Simulation summary

In2TeS (space group No. 46)
functional: HSE06
calculated band gap: 0.37 eV

PbCd2SnSe4 (space group No. 69)
functional: r2SCAN-L
remark: doubtful: so small a gap may close between the k-points
calculated band gap: 0.06 eV